Calculated properties

r2SCAN+rVV10 predicts that Te₂S₃Cl in P-1, #2 has a hole effective mass at 5° from the normal to the ac plane of 0.60 mₑ, a hole effective mass at 22° from the a* axis of 1.7 mₑ and a hole band mass in a direction inclined at 19° to [001] of 3.6 mₑ.

r²SCAN gives potassium neodymium tungstate (KNdW₂O₈) in C2/m, #12 a hole effective mass at 12° from the a* axis of 3.9 mₑ, a hole effective mass along the b axis of 4.5 mₑ and a hole band mass in a direction inclined at 12° to [001] of 20 mₑ.

r²SCAN gives Ba₆PtTi₅O₁₈ in P3m1, #156 a hole eff. mass (ab plane) of 3.4 mₑ.

r2SCAN+U gives MgCoF₄ in I4₁md, #109 a hole eff. mass (ab plane) of 15 mₑ and a hole effective mass along the c axis of 21 mₑ.